{"formula": "ZrMoN2", "sg": "P-3m1", "case": "+2% biaxial strain in the (11-20) plane", "xc": "r²SCAN+rVV10", "remark": "doubtful", "mean carrier speed at the Fermi energy [10⁵ m/s]": 3.370}
{"formula": "Cr2CoGa", "sg": "Fm-3m", "case": "at 4.5 GPa", "xc": "SevenNet-l3i5 (machine-learned potential)", "atomic volume [Å³/atom]": 12.1}
{"formula": "RuTa3O8", "sg": "Cmmm", "case": "on the lattice of RuIr3O8", "xc": "DFT (PBE)", "mean nearest-neighbour distance [angstrom]": 1.950, "average distance from the Ta site to its 6 nearest neighbors [angstrom]": 1.991}
{"formula": "TaSe2", "sg": "R-3m", "xc": "PBE+D3(BJ)", "in-plane ρ0 × λ (⊥ c) [10⁻¹⁶ Ω m²]": 10.61, "ρλ along the c-axis [10⁻¹⁶ Ω m²]": 39.89}
{"formula": "Zr3C", "sg": "R-3c", "xc": "DFT-LDA", "remark": "doubtful: it includes the strain energy of another functional's geometry", "formation energy from the elements [eV atom⁻¹]": -0.41}
{"formula": "Ga5NP3As", "sg": "Cm", "xc": "PET-OMat-S (machine-learned potential)", "lowest q = 0 optical phonon frequency ν_opt (minus sign if imaginary) [1/cm]": 68.17}
{"formula": "SnGe7Si4", "sg": "P3m1", "case": "+2% biaxial strain in the (0001) plane", "xc": "DFT-LDA", "atomic volume [Å³/atom]": 22.6}
{"formula": "HfSeTe", "case": "ultrathin sheet, +1.5% biaxial strain in its plane", "xc": "RPBE", "ionization potential [eV]": 4.87}
{"formula": "ordered Zr0.75Hf0.25O2", "sg": "P-4m2", "case": "-1% biaxial strain in the (001) plane", "xc": "PET-OMat-S (machine-learned potential)", "atomic volume [Å³/atom]": 11.3}
{"formula": "Li2BiNbO6", "sg": "R-3", "xc": "DFT-LDA", "electron band mass [m_e]": 0.70}
{"formula": "RuCo4Ni2", "sg": "Cm", "case": "+1.6% biaxial strain in the (010) plane, other dimensions held", "xc": "DFT (PBEsol)", "D(E) averaged from about 0.2 eV below to about 0.2 eV above EF [states/eV per atom]": 1.309, "spin polarisation of the electronic states near the Fermi level [%]": -35.25, "maximum local spin moment [μB]": 1.659, "avg. in-plane stress (+ = tension) [GPa]": 7.856}
{"formula": "Mo3Se5S", "case": "ultrathin sheet, +0.75% biaxial strain in its plane", "xc": "PW91", "remark": "doubtful", "CBM depth below vacuum [eV]": 4.20}
{"formula": "AlN", "case": "+1% biaxial strain in the (10-10) plane, other dimensions held", "xc": "MEAM (force field)", "strain energy per atom [meV/atom]": 3.290, "avg. in-plane stress (+ = tension) [GPa]": 4.941}
{"formula": "Hf3Nb5N8", "sg": "Fmm2", "xc": "DFT (PBE)", "calculated energy band gap [eV]": 0.00}
{"formula": "Pb2SbVO6", "sg": "Pmm2", "case": "+1% uniaxial strain along [010], other dimensions held", "xc": "DFT (PBEsol)", "net magnetization [Bohr magnetons per atom]": 0.12}
{"formula": "ScAl2InO6", "sg": "R3", "xc": "DFT-LDA", "mh* (harmonic average over directions) [m_e]": 1.943}